fluorinated monoclinic HfO2(-111), with 18.3 F per nm², N atom (bonded to 2 N, and to Hf of the surface) of intact adsorbed benzotriazole, coverage 0.76 per nm² by r2SCAN ΔSCF on r2SCAN+rVV10 geometries (remark: not checked against measurements; the surface is metastable, as it has a lower form; a bond of the surface opens) => core-level N 1s binding-energy shift (relative to N bonded to 2 N in gaseous benzotriazole) 1.83 eV, initial-state part of the N 1s shift (relative to N bonded to 2 N in gaseous benzotriazole) 3.25 eV, final-state (screening) part of the N 1s shift (relative to N bonded to 2 N in gaseous benzotriazole) -1.42 eV